baddeleyite (zirconium dioxide), (C(O) + C(O)) complex, charge +1, spin 1/2, on the O site with 3 Zr at a mean 2.09 Å and the O site with 3 Zr at a mean 2.09 Å, about C1 symmetry, nucleus: C with 1 C at 1.29 Å and 3 Zr at 2.24 to 2.69 Å, part of the defect, 1.29 Å from the atom with the most spin by r²SCAN on HSE06 geometries → net spin within the atom's Voronoi cell 0.233 electrons
diamond-cubic germanium, (F(i) + v(Ge)) complex, at the measured lattice, charge -1, spin 1, about Cs symmetry, nucleus: Ge with 3 Ge at 2.47 to 2.53 Å, 3.36 Å from the atom with the most spin by r²SCAN on HSE06 geometries (remark: the ground state is unsure; probably depends on the cell's size) → net spin within the atom's Voronoi cell 0.156 electrons
monoclinic hafnia, (Y(Hf) + C(O)) complex, charge 0, spin 1/2, on the O site with 3 Hf at a mean 2.08 Å, about C1 symmetry, nucleus: Hf with 7 O at 2.04 to 2.24 Å, 3.15 Å from the atom with the most spin by DD-PBE0 on HSE06 geometries → net spin within the atom's Voronoi cell 0.010 electrons
rutile titanium dioxide, Tc(Ti), charge +2, spin 1/2, about C2 symmetry, nucleus: Ti with 6 O at 1.93 to 2.07 Å, 3.63 Å from the atom with the most spin, mean of 4 alike by HSE06 → net spin within the atom's Voronoi cell 0.007 electrons, s-orbital spin population in the atom's PAW sphere 0.001 electrons, local p-channel spin population (PAW-sphere projection) 0.001 electrons, d-orbital spin population in the atom's PAW sphere 0.006 electrons
A-type lanthana, Ni(La), charge -2, spin 1/2, about C1 symmetry, nucleus: La with 7 O at 2.37 to 2.74 Å and 1 Ni at 3.00 Å, 3.0 Å from the atom with the most spin by r²SCAN on HSE06 geometries → net spin within the atom's Voronoi cell -0.009 electrons
hexagonal gallium nitride, Au(i), charge 0, spin 1/2, about C1 symmetry, nucleus: Au with 2 N at 1.99 to 2.04 Å and 5 Ga at 2.29 to 2.69 Å, part of the defect, 2.29 Å from the atom with the most spin by PBEsol on HSE06 geometries → net spin within the atom's Voronoi cell 0.015 electrons
carbon [Fd-3m], Co(C), charge -1, spin 1, about C3v symmetry, nucleus: Co with 4 C at 1.76 Å, part of the defect and with the most spin by r²SCAN on HSE06 geometries → net spin within the atom's Voronoi cell 1.147 electrons
zinc-blende Si0.5Ge0.5 [F-43m], Pd(Si), an ordered alloy, charge +1, spin 1/2, about C3v symmetry, nucleus: Ge with 4 Si at 2.40 Å, 3.86 Å from the atom with the most spin, mean of 3 alike by HSE06 (remark: sensitive to the k-mesh) → net spin within the atom's Voronoi cell 0.030 electrons, s-orbital spin population in the atom's PAW sphere 0.003 electrons, local p-channel spin population (PAW-sphere projection) 0.017 electrons, d-orbital spin population in the atom's PAW sphere 0.001 electrons